Simulation summary

According to r²SCAN, Al1 Ga1 Pd4 Zr2 (P-3m1, no. 164) has an elastic stiffness constant C11 of 237 GPa, an elastic stiffness constant C12 of 136 GPa, an elastic stiffness constant C13 of 109 GPa, an elastic stiffness constant C33 of 254 GPa, an elastic stiffness constant C44 of 41.8 GPa and an elastic stiffness constant C14 of 3.2 GPa. According to r²SCAN, KLiCdS2 (P3m1) has an elastic stiffness constant C11 of 68.4 GPa, an elastic stiffness constant C12 of 25.1 GPa, an elastic stiffness constant C13 of 21.9 GPa, an elastic stiffness constant C33 of 58.6 GPa, an elastic stiffness constant C44 of 22.3 GPa and an elastic stiffness constant C14 of 5.0 GPa.